{"formula": "TiTaMo₄ intermetallic", "sg": "P2/m, no. 10", "case": "biaxial ε∥ = -1.5%, (001) plane", "xc": "PET-OMAD-S (machine-learned potential)", "total energy per atom referenced to zero strain [meV atom⁻¹]": 6.543, "direction-averaged in-plane stress σip (positive for tension) [GPa]": -4.414}
{"formula": "In5AlP2As4", "sg": "Pm", "case": "-1.6% biaxial strain in the (001) plane", "xc": "PET-MAD-S 1.6 (machine-learned potential)", "total energy per atom referenced to zero strain [meV atom⁻¹]": 5.501, "direction-averaged in-plane stress σip (positive for tension) [GPa]": -2.114}
{"formula": "TaNbCo₄ intermetallic", "sg": "P6̄m2, no. 187", "case": "biaxial ε∥ = -0.8%, (0001) plane", "xc": "PET-OMat-S (machine-learned potential)", "total energy per atom referenced to zero strain [meV atom⁻¹]": 2.169, "direction-averaged in-plane stress σip (positive for tension) [GPa]": -3.470}
{"formula": "silver lithium sulfide (Ag₃LiS₂)", "sg": "Ibam, no. 72", "case": "-1.5% axial strain in the [100] direction", "xc": "CHGNet 0.3.0 (machine-learned potential)", "total energy per atom referenced to zero strain [meV atom⁻¹]": 0.076, "tension-positive uniaxial stress [GPa]": -0.090}
{"formula": "CrOCl", "case": "two-dimensional structure, +1.6% in-plane biaxial strain", "xc": "PET-OMat-S (machine-learned potential)", "total energy per atom referenced to zero strain [meV atom⁻¹]": 5.537, "mean normal membrane stress (tension positive) [N/m]": 2.510}
{"formula": "LiAg₂ intermetallic", "sg": "P6̄2m, no. 189", "case": "-3.6% axial strain in the [11̄00] direction", "xc": "GGA-PBE", "total energy per atom referenced to zero strain [meV atom⁻¹]": 4.334, "tension-positive uniaxial stress [GPa]": -2.010}
{"formula": "magnesium lead oxide (MgPb₃O₄)", "sg": "I4mm, no. 107", "case": "biaxial ε∥ = +0.75%, (001) plane", "xc": "LDA", "total energy per atom referenced to zero strain [meV atom⁻¹]": 0.931, "direction-averaged in-plane stress σip (positive for tension) [GPa]": 1.105}
{"formula": "zinc indium selenide (ZnIn₂Se₄)", "sg": "I4̄, no. 82", "case": "biaxial ε∥ = +1.5%, (001) plane", "xc": "PET-OMAD-S (machine-learned potential)", "total energy per atom referenced to zero strain [meV atom⁻¹]": 1.677, "direction-averaged in-plane stress σip (positive for tension) [GPa]": 0.662}
{"formula": "Ta4WTiC6", "sg": "C2/m", "case": "+1.2% biaxial strain in the (100) plane", "xc": "PET-MAD-S 1.6 (machine-learned potential)", "total energy per atom referenced to zero strain [meV atom⁻¹]": 3.898, "direction-averaged in-plane stress σip (positive for tension) [GPa]": 4.810}
{"formula": "Cu₂AgSn intermetallic", "sg": "Fm3̄m, no. 225", "case": "biaxial ε∥ = +0.75%, (001) plane", "xc": "MACE-MPA-0 (machine-learned potential)", "total energy per atom referenced to zero strain [meV atom⁻¹]": -0.059, "direction-averaged in-plane stress σip (positive for tension) [GPa]": -0.073}
{"formula": "Co8Ge5Si3", "sg": "R3", "case": "+4.5% shear strain between [0001] and [1-100]", "xc": "SevenNet-0 (machine-learned potential)", "total energy per atom referenced to zero strain [meV atom⁻¹]": 4.117, "shearing stress [GPa]": 2.464}
{"formula": "aluminum antimonide (AlSb)", "case": "biaxial ε∥ = +3%, (111) plane", "xc": "GGA-PBE", "total energy per atom referenced to zero strain [meV atom⁻¹]": 17.80, "direction-averaged in-plane stress σip (positive for tension) [GPa]": 2.973}
{"formula": "wurtzite AlAs", "case": "biaxial ε∥ = +1.5%, (0001) plane", "xc": "GGA-PBE", "total energy per atom referenced to zero strain [meV atom⁻¹]": 4.951, "direction-averaged in-plane stress σip (positive for tension) [GPa]": 2.207}
{"formula": "tantalum niobium oxide (TaNbO₅)", "sg": "C2/m, no. 12", "case": "ε = -3.6% along [010], all other strain components zero", "xc": "GGA-PBEsol", "total energy per atom referenced to zero strain [meV atom⁻¹]": 32.68, "tension-positive uniaxial stress [GPa]": -19.17}
{"formula": "Cs₂SiCl₂F₄", "sg": "I4/mmm, no. 139", "case": "biaxial ε∥ = -1%, (110) plane", "xc": "PET-MAD-S 1.6 (machine-learned potential)", "total energy per atom referenced to zero strain [meV atom⁻¹]": 0.280, "direction-averaged in-plane stress σip (positive for tension) [GPa]": -0.192}
{"formula": "Mn₃Fe₃Ga₂ intermetallic", "sg": "C2/m, no. 12", "case": "biaxial ε∥ = +1.6%, (010) plane", "xc": "PET-OMat-S (machine-learned potential)", "total energy per atom referenced to zero strain [meV atom⁻¹]": 2.362, "direction-averaged in-plane stress σip (positive for tension) [GPa]": 1.841}
{"formula": "W3MoSe6Te2", "sg": "Pm", "case": "-0.8% biaxial strain in the (001) plane", "xc": "SevenNet-l3i5+D3(BJ) (machine-learned potential)", "total energy per atom referenced to zero strain [meV atom⁻¹]": 1.561, "direction-averaged in-plane stress σip (positive for tension) [GPa]": -1.486}
{"formula": "titanium nickel silicide (TiNiSi₄)", "sg": "R3̄m, no. 166", "case": "+1% axial strain in the [112̄0] direction", "xc": "MACE-MPA-0 (machine-learned potential)", "total energy per atom referenced to zero strain [meV atom⁻¹]": 0.572, "tension-positive uniaxial stress [GPa]": 1.252}
{"formula": "SnGeSi₄", "sg": "P1̄, no. 2", "case": "-0.5% axial strain in the [010] direction", "xc": "GFN1-xTB (tight binding)", "total energy per atom referenced to zero strain [meV atom⁻¹]": 0.201, "tension-positive uniaxial stress [GPa]": -0.530}
{"formula": "Ag₃Zn₃CdSn intermetallic", "sg": "Pmm2, no. 25", "case": "biaxial ε∥ = +1.6%, (100) plane", "xc": "GGA-PBEsol", "remark": "doubtful", "total energy per atom referenced to zero strain [meV atom⁻¹]": 2.200}
{"formula": "NiCu₃ intermetallic", "sg": "Cmmm, no. 65", "case": "(100) in-plane biaxial strain of +2.4%, no out-of-plane cell relaxation", "xc": "PET-OMat-S (machine-learned potential)", "total energy per atom referenced to zero strain [meV atom⁻¹]": 14.28, "direction-averaged in-plane stress σip (positive for tension) [GPa]": 7.785}
{"formula": "Pt2SbAs", "sg": "P-6m2", "case": "-2% biaxial strain in the (0001) plane", "xc": "GGA-PBEsol", "total energy per atom referenced to zero strain [meV atom⁻¹]": 9.163, "direction-averaged in-plane stress σip (positive for tension) [GPa]": -3.427}
{"formula": "CsLaNF", "sg": "R3m, no. 160", "case": "-3% axial strain in the [112̄0] direction", "xc": "CHGNet 0.3.0 (machine-learned potential)", "total energy per atom referenced to zero strain [meV atom⁻¹]": 4.125, "tension-positive uniaxial stress [GPa]": -2.150}
{"formula": "hafnium zirconium oxide (HfZr₃O₈)", "sg": "Amm2, no. 38", "case": "biaxial ε∥ = -2%, (001) plane", "xc": "GGA-PBE", "total energy per atom referenced to zero strain [meV atom⁻¹]": 16.82, "direction-averaged in-plane stress σip (positive for tension) [GPa]": -11.69}